According to r²SCAN on HSE06 geometries, a Sn–Cr defect pair (Sn_{Si}–Cr_{i}) in diamond cubic silicon (charge +1, spin 5/2, about C2v symmetry, nucleus: Si with 4 Si at 2.35 to 2.42 Å and 1 Cr at 2.74 Å, 2.74 Å from the atom with the most spin) (remark: the isotropic part lacks core polarization) has an isotropic part of the ²⁹Si hyperfine tensor of 2.84 MHz and an axial spin-dipolar term b of the ²⁹Si A-tensor (A∥ = a_iso + 2b) of -1.64 MHz.

According to HSE, a C–Y defect pair (C_{O}–Y_{Al}) in α-aluminum oxide (R-3c) (charge +3, spin 1/2, about C1 symmetry, nucleus: O with 4 Al at 1.84 to 2.00 Å, 2.57 Å from the atom with the most spin) has a local p-channel spin population (PAW-sphere projection) of 0.024 electrons.